DFT results

Task: estimate the PBE result for ZrTi₂Cr₂N₅ (No. 160).
Answer: density of states within about 0.2 eV of the Fermi energy 0.362 states/eV per atom, spin polarisation of the electronic states near the Fermi level -20.83 % and maximum local spin moment 2.312 μB

Q: What does PBEsol give for a sheet of HfPtSSe3 (+1% biaxial strain in its plane) (remark: doubtful)?
A: The electron affinity χ is 4.83 eV.